Within rev-vdW-DF2, the surface reaction BH₂OCH(CH₂N(CH₃)₂)(CH₃)(ads) → dmap(ads) + BH₂(ads) on Ni(111) (dmap: 1-dimethylamino-2-propoxide) is found to have a TS B···O distance (bond cleavage) of 2.06 Å, a ν_imag of the transition state (magnitude, slab frozen) of 304 cm^-1, a transition-state net Bader charge of the adsorbate of -0.49 e and an E_ZPE(TS) − E_ZPE(IS) of -0.01 eV.